When WNb (Imma) is calculated with PBE, the volumetric mass density is 13.53 g/cc, the average nearest-neighbor distance ⟨d$_{NN}$⟩ is 2.777 Å, the lattice constant a is 3.230 Å, the b-axis length is 4.576 Å, the cell length c is 9.196 Å and the average Nb-site bond length (8 nearest neighbors) is 2.818 Å.